DFT results

orthorhombic Rh5PtAl6 (space group No. 65), neutral rhodium vacancy (V_Rh) (site 3 of 3), relative to the pure elements, supercell of 36 atoms by GGA-PBEsol => formation enthalpy 2.01 eV
monoclinic Ti5Nb3C4 (space group No. 8), neutral niobium vacancy (V_Nb) (site 2 of 2), relative to the pure elements, supercell of 24 atoms by r2SCAN+rVV10 => formation enthalpy 4.12 eV
trigonal ordered Ga0.5Al0.5Te0.25Se0.75 (space group No. 156), neutral aluminum vacancy (V_Al) (site 2 of 4), relative to the pure elements, supercell of 48 atoms by PET-OMat-S+D3(BJ) (machine-learned potential) => formation enthalpy 2.63 eV
tetragonal La2Pd3ZnGe4 (space group No. 115), neutral zinc interstitial (Zn_i), relative to the pure elements, supercell of 30 atoms by optB88-vdW (remark: doubtful: it includes the strain energy of another functional's geometry) => formation enthalpy 2.45 eV
trigonal FeNi2 (space group No. 164), neutral iron vacancy (V_Fe), 27-atom supercell, Fe-rich conditions by PET-OMat-S (machine-learned potential) => formation enthalpy 1.52 eV
Ru2NiAgAl6 (space group Amm2), neutral Ru vacancy (next to 1 Ag, 9 Al and 4 Ru), 30-atom cell, from the pure elements by HSE (remark: doubtful: it includes the strain energy of another functional's geometry) => formation enthalpy 2.55 eV
monoclinic CoNi2Cu5 (space group No. 6), neutral nickel vacancy (V_Ni) (next to 1 Co, 7 Cu and 4 Ni), relative to the pure elements, supercell of 32 atoms by GGA-PBEsol => formation enthalpy 1.48 eV
Sn2Si5CGe6 (space group P1), neutral Si-on-Sn antisite (site 2 of 2), 28-atom cell, from the pure elements by GGA-PBEsol => formation enthalpy -0.32 eV
orthorhombic ordered Mg0.25Cd0.5Hg0.25Se (space group No. 25), neutral cadmium on the mercury site (Cd_Hg), relative to the pure elements, supercell of 32 atoms by r²SCAN => formation enthalpy -1.05 eV
tetragonal Cu2ZnSnS4 (space group No. 112), neutral zinc interstitial (Zn_i), relative to the pure elements, supercell of 32 atoms by HSE (remark: doubtful: it includes the strain energy of another functional's geometry) => formation enthalpy 1.72 eV
tetragonal ZrIr2Cu (space group No. 123), neutral interstitial carbon (C_i), relative to the pure elements, supercell of 32 atoms by r2SCAN+SOC (remark: doubtful) => formation enthalpy 0.14 eV
cubic ordered BaZr0.5Ti0.5O3 (space group No. 225), neutral interstitial fluorine (F_i), relative to the pure elements, supercell of 30 atoms by SOGGA (remark: doubtful: it includes the strain energy of another functional's geometry) => formation enthalpy 0.25 eV
Ga5Al2As6Sb (space group R3m), neutral Ga vacancy (site 4 of 5), 42-atom cell, from the pure elements by MACE-MPA-0 (machine-learned potential) => formation enthalpy 2.56 eV
HfVS2Se2 (space group Cm), neutral S vacancy (next to 2 Hf and 1 V), 36-atom cell, from the pure elements by rVV10 => formation enthalpy 2.30 eV
cubic NbCo4Cu (space group No. 216), neutral cobalt on the niobium site (Co_Nb), relative to the pure elements, supercell of 24 atoms by DFT-LDA (remark: doubtful: it includes the strain energy of another functional's geometry) => formation enthalpy 3.21 eV
rhombohedral ordered PbS0.75Se0.25 (space group No. 166), neutral lead vacancy (V_Pb) (next to 6 S), relative to the pure elements, supercell of 32 atoms by GGA-PBEsol => formation enthalpy 2.28 eV